First-principles data

| Formula | Symmetry | Case | Functional | Remark | Mean thermal kink spacing x0 (independent-kink estimate, 25 °C) [nm] | Mean thermal kink spacing x0 (independent-kink estimate, 200 °C) [nm] |
|---|---|---|---|---|---|---|
| copper (Cu) | Fm-3m | kink in the close-packed A ledge with a square microfacet on the (111) surface plane, modeled as a stepped and kinked (15 13 23) surface, not reconstructed, inter-kink distance = 11.4 Å, terrace width = 8.3 Å | LDA on rescaled PBEsol geometries | the same calculation in r2SCAN+rVV10 missed its lab check; not converged with the slab's thickness or the k-mesh | 86 | 7.9 |